DFT-HSE06 predicts that the neutral point defect V_Al in HfPd6Al (space group P4/mmm) (32-atom host supercell) has an electronic DOS in a window of about ±0.4 eV centered on the Fermi energy of 0.411 states/eV per atom.